Calculated properties

Compound  Symmetry  System  Theory  Remark  Result
Zr4RuRh  P4/mmm  (110) surface, 4.6 Å film  rMS-RPBEl  -  N(E) within ~0.2 eV of EF 1.241 states/eV per atom
AuAg₄Al  Cmmm, No. 65  neutral Au on the Al site (Au_Al), supercell of 36 atoms  PBEsol  -  N(E) within ~0.4 eV of EF 0.288 states/eV per atom
MgAl2GeO6  C2/c  -  HISS  -  computed lowest direct band-gap energy E_dir 5.574 eV; hole effective mass (harmonic mean over directions) 1.749 m_0
MgFe₆Ge₄  -  (0001) surface slab, approximately 13 Å thick, indexed in the ordered unit cell, with Pb on the outermost Ge sites  PBEsol+DMFT  -  maximum PM-phase persistent d-shell moment 1.612 μ_B; instantaneous d-shell moment (maximum over sites) 2.244 μ_B; mass enhancement factor 3.324
MgVO3  Cmcm  W substituting for V, 1 in 8  HSE06  -  computed max. energy gap near EF 2.300 eV; computed energy gap between occupied and unoccupied states 1.509 eV; total magnetic moment per cell 7 μ_B; largest local magnetic moment (spin contribution) 0.792 μ_B
Zn₃CdSi₄As₈  C2, No. 5  -  PET-OMat-S (machine-learned potential)  -  S-wave velocity of the polycrystalline material 2.900 km s⁻¹; Debye temperature ΘD from the average sound velocity 337.6 K
Hf₂NiSi₃  Fmmm, No. 69  Sn substitutional on Si (Sn_Si) (site 1 of 2), site fraction 1/18  HSE06  -  N(E) within ~0.4 eV of EF 0.200 states/eV per atom
NbW₂MoS₈  Imm2, No. 44  Bi substitutional on W (Bi_W), site fraction 1/4  HSE06+D3(BJ)  doubtful: it includes the strain energy of another functional's geometry  ΔE_sub 6.3 eV